GGA-PBEsol predicts that O diffusion along the Σ27 (115)[1-10] symmetric tilt grain boundary in fcc Cu (remark: the same calculation in r2SCAN missed its lab check) has an energy of the substitutional O above the most stable state of O there of 0.58 eV and an energy of the interstitial O above the most stable state of O there of 0.00 eV.
r²SCAN gives O migration along the Σ5 (210)[001] symmetric tilt grain boundary in fcc Ag (remark: this method missed its lab check) an energy of the substitutional O above the most stable state of O there of 0.13 eV and an energy of the interstitial O above the most stable state of O there of 0.00 eV.